At the HSE06 level, LiBi3O4At2 (Amm2) shows a calculated min. direct gap of 2.394 eV and a directionally averaged hole effective mass (harmonic mean) of 0.536 m₀.

According to BEEF-vdW, artroeite (H2PbAlO2F3) has a calculated min. direct gap of 4.906 eV.